DFT results

La$_3$Zn$_2$Al intermetallic in P4/mmm, (110)-oriented surface, 10.4 Å film | HISS+SOC (remark: doubtful: it includes the strain energy of another functional's geometry) | surface energy 0.82 J/m²
Na$_2$H$_4$AlO$_4$Cl in P4/nmm, neutral aluminum vacancy, 48-atom cell, from the pure elements | DFT (PBEsol) | formation energy E$_f$ 8.52 eV
PtSbSe in P2$_1$3, (001)-oriented surface, 6.3 Å film | r2SCAN meta-GGA (remark: doubtful: it includes the strain energy of another functional's geometry) | surface energy 0.53 J/m²
LaPt$_2$ZnSi (lanthanum platinum zinc silicide) in P4/nmm | PET-MAD-S 1.6 (machine-learned potential) (remark: without LO-TO splitting) | highest optical phonon frequency at Γ 339 cm⁻¹
WMoSeTe3, S substituting for Te (site 1 of 3) in a sheet, 1 in 18 | r2SCAN meta-GGA (remark: doubtful) | ionization potential 5.16 eV
SrCa$_2$Ir intermetallic in Cmcm | r2SCAN meta-GGA | a 4.262 Å | cell length b 12.54 Å | unit-cell parameter c 9.324 Å | ρ 4.797 g/cc | average nearest-neighbor distance ⟨d$_{NN}$⟩ 2.980 Å | shortest interatomic contact 2.945 Å
K2MgGeSe4 in I-42m | SCAN (remark: doubtful) | hole conductivity effective mass (directional harmonic mean) 0.865 m₀
In$_2$S$_3$ (indium sulfide) in R$\bar{3}$c, sulfur-site antimony, 1 in 24 | r2SCAN meta-GGA | substitutional energy 2.81 eV
SrSiS3 in Pm-3m | SevenNet-l3i5 (machine-learned potential) | bulk modulus 64 GPa
SrRuSn$_3$ intermetallic in I4mm, (100)-oriented surface, 4.8 Å film | TM (remark: doubtful: it includes the strain energy of another functional's geometry) | surface energy 0.97 J/m²
Nb$_5$Pd$_4$Au intermetallic in P4/mmm, (110)-oriented surface, 5.9 Å film | r2SCAN meta-GGA | workfunction 4.26 eV
Pd14ZnAs in Amm2, Cu substituting for Pd (site 1 of 7), 1 in 28 | r2SCAN meta-GGA | density of states within about 0.4 eV of the Fermi energy 1.007 states/eV per atom
Al4Hf2NbC6 in R-3m, In substituting for Al (4-fold site), 1 in 16 | r2SCAN+SOC | density of states within about 0.4 eV of the Fermi energy 0.173 states/eV per atom
YGaSe$_2$ (yttrium gallium selenide) in R$\bar{3}$m, (11$\bar{2}$0)-oriented surface, 8.1 Å film | PET-OMat-S (machine-learned potential) | surface energy 0.52 J/m²
Th$_2$NSbO in I$\bar{4}$m2, (100)-oriented surface, 6.0 Å film | r2SCAN meta-GGA | calculated VBM–CBM gap 0.00 eV
InAlSb$_2$ (indium aluminum antimonide) in R3m | r2SCAN+rVV10 (remark: doubtful: it includes the strain energy of another functional's geometry) | heat of formation -0.20 eV/atom